First-principles data

wurtzite gallium mononitride (P6_3mc), Ti interstitial defect, charge +1, spin 3/2, about C3v symmetry, nucleus: Ga with 4 N at 1.95 to 1.96 Å, 3.8 Å from the atom with the most spin, mean of 3 alike by DD-PBE0 on HSE06 geometries (remark: the ground state is unsure) -> nuclear quadrupole coupling constant (NQCC) of gallium-69 -2.30 MHz, spin-up minus spin-down electron count in the atom's Voronoi cell 0.010 electrons